CH3N3O2Se (P-1)
functional: DFT-LDA
calculated VBM–CBM gap: 3.58 eV

HSF (P212121)
functional: HSE06+D3
calculated VBM–CBM gap: 3.54 eV

Sn2MoSe2Te4 (P3m1)
functional: r2SCAN meta-GGA
calculated VBM–CBM gap: 0.00 eV

trigonal ordered Sn0.25Si0.75C2 (P3m1)
functional: mBEEF
calculated VBM–CBM gap: 0.00 eV

Al2V3Mo2 (R-3m)
functional: r2SCAN+SOC
calculated VBM–CBM gap: 0.00 eV

orthorhombic CuAlTe2 (Pmn2_1)
functional: HSE06 hybrid DFT
calculated VBM–CBM gap: 0.95 eV
experimental value: CuAlTe2 (I-42d): band gap 2.06 eV

Ge3SiC4 (P-6m2)
functional: evGW@r2SCAN
calculated VBM–CBM gap: 2.24 eV

monoclinic MgCd2Cu2O5 (Cm)
functional: HISS
remark: not the ground state; doubtful
calculated VBM–CBM gap: 2.67 eV

trigonal Hf3SnSe7Te (P3m1)
functional: optB88-vdW
calculated VBM–CBM gap: 0.00 eV

CsRbNa2SeS (Pmm2)
functional: HSEsol
calculated VBM–CBM gap: 2.91 eV

triclinic AgCdSbS4 (P1)
functional: r2SCAN50
calculated VBM–CBM gap: 3.74 eV

tetragonal Sn3SeTe2 (I4/mmm), at 1 gigapascals
functional: r2SCAN meta-GGA
calculated VBM–CBM gap: 0.00 eV

orthorhombic Mg2AgF5 (Cmcm), biaxially strained by -2% in the (001) plane
functional: HSE06 hybrid DFT
calculated VBM–CBM gap: 4.34 eV

rhombohedral RbAmO2F2 (R-3m), +2.25% (11-20) biaxial strain, out-of-plane dimension fixed
functional: DFT (PBEsol)
remark: doubtful
calculated VBM–CBM gap: 0.00 eV

triclinic C12H11Cl3CoN6 (P-1), at 2 gigapascals
functional: HSE06+D3(BJ)
calculated VBM–CBM gap: 3.68 eV

V3Se4Te2 (P-6m2)
functional: rev-vdW-DF2
calculated VBM–CBM gap: 0.00 eV

triclinic MgCu2In2S5 (P1), Cm-type ordering
functional: CAM-B3LYP
calculated VBM–CBM gap: 4.12 eV

C6H8As2 (P21/c)
functional: DFT-LDA
calculated VBM–CBM gap: 0.96 eV

rhombohedral ordered Ge0.125Si0.875 (R-3m), biaxially strained by +1.6% in the (0001) plane
functional: GFN1-xTB (tight binding)
calculated VBM–CBM gap: 0.00 eV

rhombohedral Pb2Zn5S5Se2 (R3m)
functional: HSE06 hybrid DFT
calculated VBM–CBM gap: 1.13 eV

monoclinic LaCe2Sn3Bi6 (C2/m), [010] axis strained uniaxially by +3%
functional: HISS
calculated VBM–CBM gap: 0.00 eV

trigonal Ti3Pt2NiSi3 (P3m1), [11-20] axis strained uniaxially by +1%
functional: B3PW91
calculated VBM–CBM gap: 1.77 eV

tetragonal Y3Pd2Mg (P4/mmm)
functional: HISS
calculated VBM–CBM gap: 0.00 eV

rhombohedral SiSb3 (R-3m)
functional: MS2
calculated VBM–CBM gap: 0.00 eV